First-principles data

AgCdO2 [C2/m] by r2SCAN -> bulk modulus −V(∂P/∂V) 125 GPa
tetragonal Al1 Mo1 V14 [P4/mmm] by r2SCAN -> bulk modulus −V(∂P/∂V) 140 GPa
monoclinic Bi2 O6 S1 [C2/c] by r2SCAN -> bulk modulus −V(∂P/∂V) 90.8 GPa
tetragonal As1 Ge5 Y8 [I-4] by r2SCAN -> bulk modulus −V(∂P/∂V) 72.3 GPa
Ba3Ca [P4/mmm] by r2SCAN -> bulk modulus −V(∂P/∂V) 9.0 GPa
tetragonal Ni6 Si1 Te2 [I4mm] by r2SCAN -> bulk modulus −V(∂P/∂V) 121 GPa
orthorhombic Ba1 Mg2 Se4 Zn1 [Cmcm] by r2SCAN+rVV10 -> bulk modulus −V(∂P/∂V) 54.0 GPa
monoclinic S4 Sc1 Ta1 [C2/m] by r2SCAN+rVV10 -> bulk modulus −V(∂P/∂V) 30.5 GPa